{"compound": "Cs4HBr3", "space_group": "Cmmm, No. 65", "method": "SevenNet-0 (machine-learned potential)", "remark": "doubtful: it relaxed to a cell whose proportions differ from the given one's by over 8%", "formation enthalpy [eV per atom]": -1.46}